Computed values

According to harmonic transition-state theory on RPBE//rev-vdW-DF2, the reaction Mo((CH3)3CN)2(N(CH3)2)2* + O* → Mo(CH3C(CH2)(CH3)N)((CH3)3CN)(N(CH3)2)2* + OH* on Mo(111) has a log10(kf/s⁻¹) at 200 °C, per site at unit coverages of 6.0, a log10(kf/s⁻¹) at 300 °C, per site at unit coverages of 7.2, a log10(kf/s⁻¹) at 400 °C, per site at unit coverages of 8.1 and a log10 kb (s⁻¹ per site, unit coverages) at 300 °C of 7.7.
According to harmonic transition-state theory on rev-vdW-DF2, *Ti(NH2)I4 → *Ti(NH2)I3 + *I on the N/Ti-terminated TiN(100) facet (remark: this method missed its lab check on barriers) has a decadic logarithm of the forward rate coefficient in s⁻¹ at 200 °C of 9.5, a decadic logarithm of the forward rate coefficient in s⁻¹ at 300 °C of 10.0, a decadic logarithm of the forward rate coefficient in s⁻¹ at 400 °C of 10.4 and a log10 kb (s⁻¹ per site, unit coverages) at 300 °C of 0.5.
According to harmonic transition-state theory on RPBE//rev-vdW-DF2, the reaction C2H4* → CH2CH* + H* on Ru/Si-terminated CsCl-type RuSi(110) has a decadic logarithm of the forward rate coefficient in s⁻¹ at 200 °C of 2.9, a decadic logarithm of the forward rate coefficient in s⁻¹ at 300 °C of 4.5, a decadic logarithm of the forward rate coefficient in s⁻¹ at 400 °C of 5.7, a log10 kb (s⁻¹ per site, unit coverages) at 300 °C of 8.7 and a reactive sticking coefficient at 300 °C (log10) of -9.9.
At the harmonic transition-state theory on rev-vdW-DF2 level, the reaction Ru(PhEt)(chd)* → Ru(PhEt)* + chd* on Ru(10-15) (PhEt: ethylbenzene, chd: 1,3-cyclohexadiene) (remark: this method missed its lab check on barriers; a bond is so stretched that an adsorbate may be little more than its pieces) shows a decadic logarithm of the forward rate coefficient in s⁻¹ at 200 °C of 7.8, a decadic logarithm of the forward rate coefficient in s⁻¹ at 300 °C of 8.8 and a decadic logarithm of the forward rate coefficient in s⁻¹ at 400 °C of 9.5.